{"formula": "distorted form of the adsorbate-free c-TaN(100) surface", "case": "surface Ta atom (bonded to 5 N, and to N of the adsorbate; 0.1 Å below the adsorbate-free surface's top heavy atom) beside intact adsorbed N2O, adsorbate coverage of 0.65 per nm²", "xc": "RPBE ΔSCF on r²SCAN+rVV10 geometries", "remark": "its lab check passed, but had no case like this; the thin slab distorts; the surface is metastable, as it has a lower form; the slab is probably too thin, so it may be 0.4 eV off; at best metastable, as a reacted form is lower", "XPS chemical shift of Ta 4f7/2 from the substrate component [eV]": 0.20}